Formula & Symmetry & System & Functional & Result \\
\hline
rhombohedral Ti4MoC5 & #166 & - & HSE06 hybrid DFT & density of states N(E) averaged over approximately EF ± 0.4 eV 0.185 states/eV per atom \\
monoclinic Pd8Al2Sb & #12 & (110) facet, 11.6 Å thick & r2SCAN meta-GGA & calculated band-gap energy 0.0 eV \\
Ga4PAs2Sb & Pm & Ge substituting for As (site 1 of 2), 1 in 8 & r2SCAN meta-GGA & lattice parameter a 6.996 Å; lattice parameter b 4.030 Å; length of lattice vector c 7.071 Å; average nearest-neighbor distance at the 4-coordinate dopant site 2.425 Å; lattice volume change on a per-atom basis -0.092 % \\
monoclinic Sc5GeSe5 & #12 & - & r²SCAN+SOC & V/N 22 Å3/atom \\